First-principles data

We ran scalar-relativistic Hartree-Fock on a two-atom system of uncharged O and Nb in free space (lowest state found, referenced to the free atoms) (remark: not checked against measurements) and found that its interaction energy ΔE<sub>int</sub> at 0.15 Å is 10774.1 eV, its interaction energy ΔE<sub>int</sub> at 0.2 Å is 6345.3 eV, its interaction energy ΔE<sub>int</sub> at 0.25 Å is 4010.9 eV, its interaction energy ΔE<sub>int</sub> at 0.3 Å is 2629.2 eV, its interaction energy ΔE<sub>int</sub> at 0.35 Å is 1787.2 eV and its interaction energy ΔE<sub>int</sub> at 0.4 Å is 1258.8 eV. When a two-atom system of uncharged Tc and Pt in free space (lowest state found, referenced to the free atoms) is calculated with scalar-relativistic LDA (remark: not checked against measurements; lacks spin-orbit coupling, which matters here), the interaction energy ΔE<sub>int</sub> at 1.1 Å is 146.5 eV, the interaction energy ΔE<sub>int</sub> at 1.2 Å is 87.92 eV, the interaction energy ΔE<sub>int</sub> at 1.3 Å is 51.69 eV, the interaction energy ΔE<sub>int</sub> at 1.4 Å is 29.34 eV, the interaction energy ΔE<sub>int</sub> at 1.5 Å is 15.61 eV and the interaction energy ΔE<sub>int</sub> at 1.6 Å is 7.244 eV. We ran scalar-relativistic CCSD(T) on a pair of neutral Zn atoms in vacuum (lowest state found, referenced to the free atoms) (remark: not checked against measurements) and found that its interaction energy ΔE<sub>int</sub> at 2.4 Å is 0.435 eV, its interaction energy ΔE<sub>int</sub> at 2.6 Å is 0.219 eV and its interaction energy ΔE<sub>int</sub> at 2.8 Å is 0.107 eV. We ran scalar-relativistic ωB97M-V on a two-atom system of uncharged Si and Zn in free space (lowest state found, referenced to the free atoms) (remark: not checked against measurements) and found that its interaction energy ΔE<sub>int</sub> at 0.2 Å is 8019.0 eV, its interaction energy ΔE<sub>int</sub> at 0.25 Å is 5037.9 eV, its interaction energy ΔE<sub>int</sub> at 0.3 Å is 3293.5 eV, its interaction energy ΔE<sub>int</sub> at 0.35 Å is 2225.8 eV, its interaction energy ΔE<sub>int</sub> at 0.4 Å is 1546.0 eV and its interaction energy ΔE<sub>int</sub> at 0.45 Å is 1108.2 eV. We ran scalar-relativistic CCSD(T) on a two-atom system of uncharged Sn and Pt in free space (lowest state found, referenced to the free atoms) (remark: not checked against measurements; lacks spin-orbit coupling, which matters here) and found that its interaction energy ΔE<sub>int</sub> at 1.8 Å is 3.781 eV, its interaction energy ΔE<sub>int</sub> at 2 Å is -2.127 eV and its interaction energy ΔE<sub>int</sub> at 2.2 Å is -4.130 eV. We ran scalar-relativistic PBE0 on a two-atom system of uncharged Zn and Cs in free space (lowest state found, referenced to the free atoms) (remark: not checked against measurements) and found that its interaction energy ΔE<sub>int</sub> at 0.7 Å is 773.3 eV, its interaction energy ΔE<sub>int</sub> at 0.8 Å is 467.5 eV, its interaction energy ΔE<sub>int</sub> at 0.9 Å is 284.9 eV, its interaction energy ΔE<sub>int</sub> at 1 Å is 178.3 eV, its interaction energy ΔE<sub>int</sub> at 1.1 Å is 115.4 eV and its interaction energy ΔE<sub>int</sub> at 1.2 Å is 77.08 eV. When an isolated pair of neutral K and Mn atoms (lowest electronic state found, relative to the separate atoms) is calculated with scalar-relativistic CCSD(T) (remark: not checked against measurements), the interaction energy ΔE<sub>int</sub> at 1.8 Å is 5.601 eV, the interaction energy ΔE<sub>int</sub> at 2.4 Å is 1.716 eV, the interaction energy ΔE<sub>int</sub> at 2.6 Å is 1.011 eV, the interaction energy ΔE<sub>int</sub> at 2.8 Å is 0.533 eV, the interaction energy ΔE<sub>int</sub> at 3 Å is 0.227 eV and the interaction energy ΔE<sub>int</sub> at 3.25 Å is 0.014 eV. When an isolated pair of neutral Cr and Os atoms (lowest electronic state found, relative to the separate atoms) is calculated with scalar-relativistic LDA (remark: not checked against measurements; lacks spin-orbit coupling, which matters here), the interaction energy ΔE<sub>int</sub> at 1.6 Å is -2.014 eV, the interaction energy ΔE<sub>int</sub> at 1.8 Å is -4.283 eV and the interaction energy ΔE<sub>int</sub> at 2 Å is -4.313 eV. We ran scalar-relativistic ωB97M-V on a two-atom system of uncharged Ti and Tc in free space (lowest state found, referenced to the free atoms) (remark: not checked against measurements) and found that its interaction energy ΔE<sub>int</sub> at 0.25 Å is 9786.4 eV, its interaction energy ΔE<sub>int</sub> at 0.3 Å is 6522.3 eV, its interaction energy ΔE<sub>int</sub> at 0.35 Å is 4369.5 eV, its interaction energy ΔE<sub>int</sub> at 0.4 Å is 3035.4 eV, its interaction energy ΔE<sub>int</sub> at 0.45 Å is 2182.0 eV and its interaction energy ΔE<sub>int</sub> at 0.5 Å is 1603.9 eV. When a two-atom system of uncharged Co and Hf in free space (lowest state found, referenced to the free atoms) is calculated with scalar-relativistic Hartree-Fock (remark: not checked against measurements; lacks spin-orbit coupling, which matters here), the interaction energy ΔE<sub>int</sub> at 1.6 Å is 10.78 eV, the interaction energy ΔE<sub>int</sub> at 1.8 Å is 5.934 eV and the interaction energy ΔE<sub>int</sub> at 2 Å is 3.076 eV. We ran scalar-relativistic MP2 on an isolated pair of neutral Al and Ge atoms (lowest electronic state found, relative to the separate atoms) (remark: not checked against measurements) and found that its interaction energy ΔE<sub>int</sub> at 1.1 Å is 43.72 eV, its interaction energy ΔE<sub>int</sub> at 1.2 Å is 29.72 eV, its interaction energy ΔE<sub>int</sub> at 1.3 Å is 20.21 eV, its interaction energy ΔE<sub>int</sub> at 1.4 Å is 13.57 eV, its interaction energy ΔE<sub>int</sub> at 1.5 Å is 8.449 eV and its interaction energy ΔE<sub>int</sub> at 1.6 Å is 4.982 eV. We ran scalar-relativistic CCSD(T) on a two-atom system of uncharged He and Cl in free space (lowest state found, referenced to the free atoms) (remark: not checked against measurements) and found that its interaction energy ΔE<sub>int</sub> at 0.25 Å is 579.5 eV, its interaction energy ΔE<sub>int</sub> at 0.3 Å is 412.0 eV, its interaction energy ΔE<sub>int</sub> at 0.35 Å is 299.1 eV, its interaction energy ΔE<sub>int</sub> at 0.4 Å is 219.1 eV, its interaction energy ΔE<sub>int</sub> at 0.45 Å is 161.5 eV and its interaction energy ΔE<sub>int</sub> at 0.5 Å is 119.8 eV. When a two-atom system of uncharged Na and Ar in free space (lowest state found, referenced to the free atoms) is calculated with scalar-relativistic ωB97M-V (remark: not checked against measurements), the interaction energy ΔE<sub>int</sub> at 0.125 Å is 10074.0 eV, the interaction energy ΔE<sub>int</sub> at 0.15 Å is 7400.7 eV, the interaction energy ΔE<sub>int</sub> at 0.2 Å is 4320.7 eV, the interaction energy ΔE<sub>int</sub> at 0.25 Å is 2715.1 eV, the interaction energy ΔE<sub>int</sub> at 0.3 Å is 1820.4 eV and the interaction energy ΔE<sub>int</sub> at 0.35 Å is 1293.0 eV. We ran scalar-relativistic LDA on a two-atom system of uncharged V and Te in free space (lowest state found, referenced to the free atoms) (remark: not checked against measurements) and found that its interaction energy ΔE<sub>int</sub> at 0.7 Å is 618.8 eV, its interaction energy ΔE<sub>int</sub> at 0.8 Å is 386.0 eV, its interaction energy ΔE<sub>int</sub> at 0.9 Å is 252.5 eV, its interaction energy ΔE<sub>int</sub> at 1 Å is 167.1 eV, its interaction energy ΔE<sub>int</sub> at 1.1 Å is 109.9 eV and its interaction energy ΔE<sub>int</sub> at 1.2 Å is 71.19 eV. We ran scalar-relativistic r2SCAN on an isolated pair of neutral Co and Pb atoms (lowest electronic state found, relative to the separate atoms) (remark: not checked against measurements; r2SCAN's free Co atom has a configuration that isn't the lowest in CCSD(T); lacks spin-orbit coupling, which matters here) and found that its interaction energy ΔE<sub>int</sub> at 1 Å is 189.3 eV, its interaction energy ΔE<sub>int</sub> at 1.1 Å is 121.5 eV, its interaction energy ΔE<sub>int</sub> at 1.2 Å is 78.14 eV, its interaction energy ΔE<sub>int</sub> at 1.3 Å is 50.04 eV, its interaction energy ΔE<sub>int</sub> at 1.4 Å is 31.99 eV and its interaction energy ΔE<sub>int</sub> at 1.5 Å is 20.06 eV. We ran scalar-relativistic PBE0 on an isolated pair of neutral Kr and Cs atoms (lowest electronic state found, relative to the separate atoms) (remark: not checked against measurements) and found that its interaction energy ΔE<sub>int</sub> at 0.7 Å is 987.3 eV, its interaction energy ΔE<sub>int</sub> at 0.8 Å is 604.3 eV, its interaction energy ΔE<sub>int</sub> at 0.9 Å is 388.6 eV, its interaction energy ΔE<sub>int</sub> at 1 Å is 262.3 eV, its interaction energy ΔE<sub>int</sub> at 1.1 Å is 183.1 eV and its interaction energy ΔE<sub>int</sub> at 1.2 Å is 129.8 eV.